First-principles data

The (001) surface plane of Sc₃FeC₄ [Immm, orthorhombic] (slab: large) was studied in RPBE, where its RPBE-calculated hydrogen adsorption energy ΔE_H* equals -0.65 eV.
Within RPBE, the (001) surface plane of PdAu₉Ta₁₂N₁₀ [Pm, monoclinic] is found to have a RPBE-calculated hydrogen adsorption energy ΔE_H* of 0.32 eV, a RPBE Ead(OH) of 1.54 eV and a ΔE_H* − ΔE_OH* from RPBE of -1.22 eV.
Within RPBE, the (111) surface plane of Cu3Au-type TiPt₃ is found to have a RPBE-calculated hydrogen adsorption energy ΔE_H* of -0.36 eV, a RPBE Ead(OH) of -0.51 eV and a ΔE_H* − ΔE_OH* from RPBE of 0.15 eV.
Within RPBE, the (001) surface plane of MnPd₅Hg₂ [C2/m, monoclinic] is found to have a RPBE-calculated hydrogen adsorption energy ΔE_H* of -0.02 eV.